| formula | space group | functional | result |
|---|---|---|---|
| Sc2TiAuO | P4/mmm | r2SCAN meta-GGA | mean Bader basin volume (Sc) 10.8 Å³; mean Bader basin volume (Ti) 12.0 Å³; mean Bader basin volume (Au) 33.8 Å³; mean Bader basin volume (O) 10.9 Å³ |
| La₃Si₄ | Cmcm | r2SCAN meta-GGA | mean Bader basin volume (La) 23.5 Å³; mean Bader basin volume (Si) 24.7 Å³ |
| Sn₂PdIrLa | P2₁/m | r2SCAN meta-GGA | mean Bader basin volume (La) 22.8 Å³; mean Bader basin volume (Ir) 26.5 Å³; mean Bader basin volume (Pd) 21.8 Å³; mean Bader basin volume (Sn) 20.5 Å³ |
| VNbAlO₆ | P4₂nm | r²SCAN+U | mean Bader basin volume (Al) 3.2 Å³; mean Bader basin volume (Nb) 8.8 Å³; mean Bader basin volume (V) 6.9 Å³; mean Bader basin volume (O) 12.0 Å³ |
| SiP | C2/m | r²SCAN+rVV10 | mean Bader basin volume (Si) 11.4 Å³; mean Bader basin volume (P) 30.0 Å³ |
| Zr₂O | P3̄m1 | r2SCAN meta-GGA | mean Bader basin volume (Zr) 18.6 Å³; mean Bader basin volume (O) 11.1 Å³ |
| V₂MgO₄ | P1 | r²SCAN+U | mean Bader basin volume (Mg) 4.6 Å³; mean Bader basin volume (V) 8.5 Å³; mean Bader basin volume (O) 13.2 Å³ |
| Ni₂TaB₄ | Immm | r2SCAN meta-GGA | mean Bader basin volume (Ta) 10.6 Å³; mean Bader basin volume (Ni) 9.6 Å³; mean Bader basin volume (B) 7.5 Å³ |
| CoIr8 | I4/mmm | r2SCAN meta-GGA | mean Bader basin volume (Co) 9.5 Å³; mean Bader basin volume (Ir) 14.5 Å³ |
| Ba₂Si₂O₅(OH)₂·H₂O | Fdd2 | r2SCAN meta-GGA | mean Bader basin volume (Ba) 25.2 Å³; mean Bader basin volume (H) 1.5 Å³; mean Bader basin volume (Si) 2.9 Å³; mean Bader basin volume (O) 18.1 Å³ |
| AgP₂HS₆ | C2/c | r2SCAN meta-GGA | mean Bader basin volume (Ag) 21.8 Å³; mean Bader basin volume (P) 10.7 Å³; mean Bader basin volume (H) 3.8 Å³; mean Bader basin volume (S) 27.4 Å³ |
| Rh₂MgY₆ | Immm | r2SCAN meta-GGA | mean Bader basin volume (Y) 22.9 Å³; mean Bader basin volume (Mg) 33.9 Å³; mean Bader basin volume (Rh) 33.7 Å³ |